Simulation summary

Na6Cd2O8 (P-6m2, no. 187), (0001) surface by r2SCAN+rVV10 → surface energy γ 0.86 J/m²
Tl4In2Se5 (Pna21), (120) surface by r2SCAN+rVV10 (remark: perhaps lowered by a distortion) → surface energy γ 0.41 J/m²